DFT results

r2SCAN+rVV10 predicts that SiHCl3 on unpassivated, bare Rh(111) (not dissociated, surface concentration 1.01E14 cm-2) (remark: at best metastable, as a reacted form is lower in r2SCAN+rVV10) has a shortest interfacial Cl-Rh bond, adsorbate Cl to substrate Rh of 2.77 Å, a largest adsorption-induced change in Si-Cl bond length of 0.010 Å and a largest adsorption-induced change in Si-H bond length of 0.001 Å.